Formula; Case; Functional; Remark; Shift of the onset of the O K-edge absorption (relative to the same atom without the defect) [eV]; Shift of the centroid of the O K-edge absorption (relative to the same atom without the defect) [eV]
amorphous indium gallium zinc oxide with an atomic ratio of In:Ga:Zn = 2:3:1; "O atom (of a hydroxyl; neighbours Ga at 1.88 Å (which has 4 O), In at 2.15 Å (6 O); H at 0.975 Å; 0.98 Å from the defect) at interstitial H (charge +1; as a hydroxyl; nearest metals Ga at 2.4 Å, Ga at 2.6 Å, In at 2.7 Å, Ga at 2.8 Å and Ga at 3.0 Å)"; r2SCAN with half a core hole; "such values missed their lab check; a learned potential made the glass"; 2.16; 1.25